triclinic C6H6N2O2Te [P-1] (biaxial ε_∥ = +1%, (001) plane) was studied in r²SCAN+D3(BJ), where its longest O–X distance (X = first-shell neighbor) equals 1.249 Å.